{"formula": "BaF4", "sg": "P21/m", "xc": "DFT-r2SCAN", "shortest F–F distance [Å]": 1.60, "minimum Ba–F interatomic distance [Å]": 2.67}